compound; space group; system; functional; remark; result
intermetallic Sr2MgBi2(1 1 0) surface; Cmc2_1; 4.7 Å thick film; DFT-PBEsol; -; calculated smallest direct gap 1.035 eV
intermetallic WCuAl(0001) surface; P3_112; 10.6 Å thick film; optB88-vdW; -; density of states within about 0.2 eV of the Fermi energy 0.697 states/eV per atom
Ge2O3; R-3; -; HSE06+BSE; -; median energy of optical transitions 6.716 eV
Sr2P (strontium phosphide); R-3m; -; MACE-MPA-0 (machine-learned potential); -; volume per atom 40.9 Å^3/atom
intermetallic CoPd2Ni4(11-20) surface; R3m; 6.4 Å thick film; DFT-PBEsol; -; electron work function 4.65 eV
HfTi2Al2; P4/mbm; (100) surface, 11.1 Å film; DFT-PBEsol; -; surface energy per unit area 2.14 J/m^2
HgO; C2/c; neutral Hg vacancy, 36-atom cell, Hg-rich; r2SCAN+D3(BJ)+SOC; doubtful: it includes the strain energy of another functional's geometry; defect formation enthalpy ΔHf 2.44 eV
Y6AsBi4Sb; C2; -; DFT-r2SCAN; -; volume per atom 30.1 Å^3/atom
Au5Ag; P-62m; -; DFT-r2SCAN; -; volume per atom 17.5 Å^3/atom
InGaSe2 (indium gallium selenide); P4/mmm; -; MACE-MPA-0 (machine-learned potential); -; elastic Debye temperature θD 224.0 K
TlTaSe3 (thallium tantalum selenide); Pnma; -; PET-OMAD-S (machine-learned potential); -; formation energy from the elements -0.61 eV atom⁻¹
Bi2Se2Te(1 0 0) surface; Immm; 6.4 Å thick film; DFT-PBEsol; -; surface energy per unit area 0.56 J/m^2
intermetallic CoAl3(0001) surface; P6_3/mmc; 15.0 Å thick film; DFT-HSE06; -; calculated energy band gap 0.00 eV
intermetallic CaHf4Zn5(1 0 1) surface; P4/mmm; 13.0 Å thick film; r2SCAN-L; -; electron work function 3.77 eV
intermetallic Sc2Au3In(10-10) surface; P-3m1; 8.2 Å thick film; DFT-PBEsol; -; surface energy per unit area 1.25 J/m^2
intermetallic ZrTaW14; Cmmm; neutral vacancy on the W sublattice (V_W) (site 6 of 6), 32-atom simulation cell; WC; -; density of states within about 0.4 eV of the Fermi energy 0.520 states/eV per atom